Calculated properties

crystal	theory	remark	lg(k_des/s⁻¹) at T = 200 °C	lg(k_des/s⁻¹) at T = 300 °C	lg(k_des/s⁻¹) at T = 400 °C
AlH(CH3)Br adsorbed on the Al-terminated Al3Ta(110) surface	detailed balance with unit sticking on optB88-vdW//rev-vdW-DF2	the same calculation in rev-vdW-DF2 missed its lab check on binding energies	-3.2	0.4	2.9
CO2 adsorbate on the Hf/N-terminated HfN(100) facet	detailed balance with unit sticking on r2SCAN+rVV10//rev-vdW-DF2	the same calculation in rev-vdW-DF2 missed its lab check on binding energies; the program warned about an electronic state	-6.4	-2.5	0.2
H2O/ε-TaN(10-11) (N-terminated surface)	detailed balance with unit sticking on RPBE//rev-vdW-DF2	the same calculation in rev-vdW-DF2 missed its lab check on binding energies	7.8	9.1	10.0
O2* on Ru(10-11)	detailed balance with unit sticking on optB88-vdW//rev-vdW-DF2	the same calculation in rev-vdW-DF2 missed its lab check on binding energies; some starts fell apart, so it may be short-lived	-9.6	-5.1	-2.0
adsorbed MoI4 on silicon-terminated MoSi2(10-11) (hexagonal polymorph)	detailed balance with unit sticking on rev-vdW-DF2	this method missed its lab check on binding energies; the surface itself rearranges	-19.0	-12.4	-7.8
CpH adsorbed on Al-terminated γ-TiAl(110)	detailed balance with unit sticking on rev-vdW-DF2	this method missed its lab check on binding energies	10.5	11.6	12.3
AlF3* on Rh(211)	detailed balance with unit sticking on optB88-vdW//rev-vdW-DF2	the same calculation in rev-vdW-DF2 missed its lab check on binding energies	-1.9	1.1	3.3
Ti(CH3)Cl3 adsorbed on Si/Ti-terminated C54-TiSi2(131) (axes a < b < c)	detailed balance with unit sticking on r2SCAN+rVV10//rev-vdW-DF2	the same calculation in rev-vdW-DF2 missed its lab check on binding energies; some starts fell apart, so it may be short-lived	-15.0	-9.1	-5.1
SiF3CH3 adsorbed on the Si-terminated NbSi2(10-12) surface	detailed balance with unit sticking on rev-vdW-DF2	this method missed its lab check on binding energies	12.6	13.0	13.2
BF3* on Ir(211)	detailed balance with unit sticking on optB88-vdW//rev-vdW-DF2	the same calculation in rev-vdW-DF2 missed its lab check on binding energies	11.7	12.1	12.3
CH3NCH2 adsorbed on Ni-terminated δ-Ni2Si(100) (axes b < a < c)	detailed balance with unit sticking on optB88-vdW//rev-vdW-DF2	the same calculation in rev-vdW-DF2 missed its lab check on binding energies	1.3	3.9	5.7
SiHCl3* on Cu(111)	detailed balance with unit sticking on r2SCAN+rVV10//rev-vdW-DF2	the same calculation in rev-vdW-DF2 missed its lab check on binding energies	11.1	11.9	12.3
CH3NCH2 adsorbate on the Al/Ni-terminated NiAl(110) facet	detailed balance with unit sticking on r2SCAN+rVV10//rev-vdW-DF2	the same calculation in rev-vdW-DF2 missed its lab check on binding energies	4.7	7.0	8.6
CH2CO* on Mo(111)	detailed balance with unit sticking on optB88-vdW//rev-vdW-DF2	the same calculation in rev-vdW-DF2 missed its lab check on binding energies	-10.4	-5.6	-2.2
SiHF3/t-WSi2(112) (Si-terminated)	detailed balance with unit sticking on r2SCAN+rVV10//rev-vdW-DF2	the same calculation in rev-vdW-DF2 missed its lab check on binding energies	12.8	13.1	13.3
Ti(CH3)2Cp2 adsorbed on Si-terminated TiSi(210) (axes b < c < a)	detailed balance with unit sticking on r2SCAN+rVV10//rev-vdW-DF2	the same calculation in rev-vdW-DF2 missed its lab check on binding energies	6.3	8.2	9.6